DFT results

Within LAK + defect scattering theory, Sn on Si's site near Si on Co's site in cobalt disilicide (No. 225) (remark: not checked against measurements) is found to have a Δρ$_0$/c in the dilute limit of 8.21 μΩ cm per at.%.

The zinc–iron complex ($\mathrm{Zn_{Ga}}$–$\mathrm{Fe_{Ga}}$) in α-gallium mononitride (charge -1, spin 5/2, about Cs symmetry, nucleus: Ga with 4 N at 1.94 to 1.95 Å, 3.19 Å from the atom with the most spin) was studied in PBEsol on HSE06 geometries, where its nuclear quadrupole coupling constant (NQCC) of gallium-69 equals -2.08 MHz and its integrated spin magnetization in the atom's Voronoi volume equals 0.012 electrons.

the reaction RhO(hfac)* → Rh(hfac)* + O* on Rh(211) (hfac: hexafluoroacetylacetonate) was studied in harmonic transition-state theory on rev-vdW-DF2 (remark: this method missed its lab check on barriers), where its log₁₀ of the forward rate constant k$_f$ (s⁻¹) at 200 °C equals 8.2, its log₁₀ of the forward rate constant k$_f$ (s⁻¹) at 300 °C equals 9.2, its log₁₀ of the forward rate constant k$_f$ (s⁻¹) at 400 °C equals 9.9 and its log10 of the reverse rate constant in s⁻¹ at 300 °C, per site at unit coverages equals 9.1.

Within r2SCAN+rVV10, Si adatom on bare WC(0001), W-terminated is found to have a nearest-neighbor W distance at the saddle point of the minimum-barrier hop of 2.44 Å, a height above the topmost atom of the clean surface at the saddle point of the lowest-barrier hop of 1.98 Å, a net atomic charge from Bader analysis at the saddle of the easiest hop of -0.35 e and an adatom local spin magnetic moment, magnitude, by Hirshfeld analysis at the saddle of the minimum-barrier hop of 0.21 μB.

An iron-for-lead substitution in rock-salt lead monoselenide was studied in r2SCAN+rVV10 with HSE06 band edges (remark: spin-orbit coupling matters here, and is left out; less sure for a partly filled d or f shell; this method missed its lab check), where its (0/1+) charge transition level above the VBM equals 0.19 eV and its (0/1+) charge transition level below the CBM equals 0.53 eV.

Within r2SCAN+rVV10, an F atom (bonded to La of the surface; accepting 3 H bonds from O) of reacted XeF2 (split into Xe (with no bond to the surface) and 2 × F (on La)) on (0001)-oriented hexagonal La$_2$O$_3$ with a hydroxylated surface carrying 10.0 OH sites per nm² (0.83 nm⁻² coverage) (remark: one of several forms of this termination; the surface is metastable, as it has a lower form; other products may be lower) is found to have a bond length between adsorbate F and surface La of 2.36 Å, a shortest H···acceptor distance among hydrogen bonds accepted from O of 1.83 Å and a height h above the top non-H atom of the adsorbate-free slab of 0.7 Å.

Within rev-vdW-DF2, a supported Zn4 cluster on the bare (10-10) facet of ZnO in the wurtzite (B4) structure (best structure from the search, no reaction with the substrate) (remark: the same calculation in r2SCAN+rVV10 missed its lab check) is found to have an energy gain per atom on clustering of isolated adatoms (positive if clustering is favourable) of -0.02 eV, a detachment energy of one atom to an isolated adatom of 0.15 eV, an E$_f$/atom, referenced to the bulk metal of 0.33 eV and a binding energy per atom relative to free atoms (positive = bound) of 0.77 eV.

The recoil ejection of Br from the surface of HBr-dosed clean amorphous InGaZnO$_4$, 6.0 HBr/nm² (1.16 nm² slab at 0 K, outermost Br launched along the outward normal, 1 bond to substrate Zn) was studied in HSE06 on r2SCAN geometries (remark: not checked against measurements; a learned potential made the glass), where its energy required to fully detach neutral Br without re-optimisation of any atomic positions equals 3.97 eV.

Within PBEsol on HSE06 geometries, the yttrium–lanthanum complex ($\mathrm{Y_{Al}}$–$\mathrm{La_{Al}}$) in alpha-aluminum(III) oxide (No. 167) (charge -1, spin 1/2, about C1 symmetry, nucleus: Al with 6 O at 1.83 to 2.01 Å, 2.98 Å from the atom with the most spin) is found to have an aluminum-27 nuclear quadrupole coupling eQV_zz/h of -4.15 MHz and an integrated spin magnetization in the atom's Voronoi volume of 0.005 electrons.

An O atom (neighbours Ga at 1.89 Å (which has 4 O), In at 2.09 Å (6 O), In at 2.25 Å (6 O); 2.84 Å from the defect) at an O vacancy holding one H (charge -1; as H on metal; the missing O was bonded to 3 In and 1 Zn; nearest metals In at 1.8 Å, In at 2.2 Å, Zn at 2.2 Å, In at 2.3 Å and Zn at 3.7 Å) in amorphous In-Ga-Zn-O (In:Ga:Zn = 2:1:2) was studied in LAK ΔSCF on r2SCAN geometries (remark: not checked against measurements; a learned potential made the glass; it may ionize in a larger cell; metals trap two of the electrons, and in HSE06 such forms are almost never as stable as charge +1; without the cell's charged background, about 0.2 eV higher per unit of positive charge), where its ΔBE(O 1s) relative to the O mean in the defect-free film equals -0.46 eV.

Reacted HBr (split into CH3Br (with CH3 from the slab, with no bond to the surface) and H (on O)) on α-cristobalite SiO$_2$(101) slab carrying 4.9 OCH$_3$ per nm² of surface (0.61 nm⁻² coverage) was studied in r2SCAN on r2SCAN+rVV10 geometries (remark: other products may be lower), where its vacuum level with the adsorbate relative to that of the adsorbate-free surface equals 0.10 eV.

An interstitial nitrogen atom in Al$_8$SbAs$_7$ (No. 216) (ordered alloy) was studied in HSE06 hybrid DFT (remark: a lower state may be missing; this method missed its lab check), where its (0/1+) charge transition level above the VBM equals 0.23 eV, its (0/1+) charge transition level below the CBM equals 1.44 eV, its (1−/0) charge transition level above the VBM equals 1.17 eV, its (1−/0) charge transition level below the CBM equals 0.49 eV, its (3−/1−) charge transition level above the VBM equals 1.20 eV and its (3−/1−) charge transition level below the CBM equals 0.46 eV.

Within HISS, gallium vacancy near the heterointerface of pseudomorphic Al$_{0.5}$Ga$_{0.5}$N grown on GaN(0001) (1.6 Å into the Al0.5Ga0.5N from interface 1, the Ga face, (0001), of GaN against Al0.5Ga0.5N, at a site bonded to 4 N, Fermi level at the VBM of GaN, against α-Ga) (remark: one site in one model; a hybrid's energy for a metal is a doubtful reference; not checked against measurements) is found to have a formation energy for a defect charge of 0 of 8.03 eV, a formation energy for a defect charge of -1 of 9.71 eV, a formation energy for a defect charge of -2 of 11.89 eV and a formation energy for a defect charge of -3 of 14.55 eV.

Within optB88-vdW//rev-vdW-DF2, the elementary step CH$_3$CH$_2$I* ⟶ CH$_2$CH$_2$I* + H* on a Ru(0001) surface precovered with 1,5-cyclooctadiene at 1.3 nm⁻² (1.59 nm² cell, cod: 1,5-cyclooctadiene) (remark: the same calculation in rev-vdW-DF2 missed its lab check on clean surfaces' barriers; the saddle is mainly another motion than the bond's breaking; a reactant or product has no intact minimum; further bonds break past the saddle) is found to have an E$_{TS}$ − E$_{IS}$, with the adsorbed reactant as initial state of 0.10 eV.

Within r2SCAN+rVV10, the ligand transfer F* + BCl3 → Cl* + BFCl2, which hands Cl to a top Sn atom (originally bonded to 6 F; already with 1 Cl in place of as many F) on SnF4(001) (1.65 nm² cell) is found to have a zero-point correction to the activation barrier from the adsorbed state of 0.01 eV, a ZPE correction to E$_{TS}$ (referenced to separated reactants) of 0.03 eV and a zero-point energy contribution to the adsorption energy prior to reaction of 0.01 eV.

Within rev-vdW-DF2//r2SCAN+rVV10, the reaction Sr* + 2 F* + 2 PEt3(g) → Sr vacancy + SrF2(PEt3)2(g) at a top Sr atom (originally bonded to 7 F) on SrF2(111) (1.29 nm² cell) (remark: not checked against measurements) is found to have a ΔE$_{overall}$ per atom removed of 4.78 eV.